DFT results

compound & space group & case & theory & remark & result \\
\hline
Al$_{2}$In$_{2}$SnO$_{8}$ & C2/m & - & HSE06 & doubtful: it includes the strain energy of another functional's geometry & ΔE$_{mix}$ vs. C2/m In$_{4}$SnO$_{8}$ and C2/m Al$_{4}$SnO$_{8}$ -31.04 meV/atom \\
CdIn$_{2}$GeSbAs$_{3}$ & Cm & -1.5% [010] uniaxial strain & HSE06 & - & theoretical smallest valence-to-conduction band gap at the same k-point 0.300 eV \\
Ba$_{6}$ZrO$_{8}$ & Fm$\bar{3}$m & - & GGA-PBEsol & - & highest Gamma-point phonon wavenumber of the calculated cell 538.4 cm^-1 \\
Mg$_{5}$SSe$_{4}$ & Immm & - & r²SCAN & - & mean atomic volume 20 Å³ per atom \\
La6AsPSe4 & C2/m & - & OFR2 & - & density of electronic states g(E) within roughly 0.4 eV on either side of the Fermi level 0.514 states/eV per atom \\
CsKLi2Te2 & P4mm & - & MACE-MPA-0 (machine-learned potential) & - & lowest zone-center optical phonon frequency (negative if imaginary) 54.49 cm^-1 \\
Rb$_{2}$NaMgF$_{6}$ & Fm$\bar{3}$m & - & vdW-DF-cx & - & formation enthalpy -3.0 eV/atom \\
Li$_{3}$ScAs$_{2}$ & P$\bar{3}$m1 & - & PET-OMat-S (machine-learned potential) & - & polycrystalline shear modulus in the Voigt-Reuss-Hill approximation 43.97 GPa; VRH-averaged elastic modulus E 104.6 GPa; elastic constant C$_{11}$ 124.3 GPa; elastic constant C$_{12}$ 29.57 GPa; elastic constant C$_{13}$ 23.94 GPa; elastic constant C$_{33}$ 103.8 GPa \\
Cs2BaCaZnSe4 & Cm & - & PET-OMAD-S (machine-learned potential) & - & mean atomic volume 35 Å³ per atom \\
PbCdSSe & P6$_{3}$mc & at the lattice parameters of HgCdSSe & r²SCAN & - & theoretical band gap E$_{g}$ 0.9 eV \\
PbTe$_{3}$ & P4/mmm & - & r²SCAN & doubtful & density of electronic states g(E) within roughly 0.2 eV on either side of the Fermi level 0.412 states/eV per atom; ⟨v$_{F}$⟩ 10.78 10⁵ m/s \\
Ca$_{2}$BeN$_{2}$ & I4/mmm & - & MVS & - & theoretical band gap E$_{g}$ 1.7 eV \\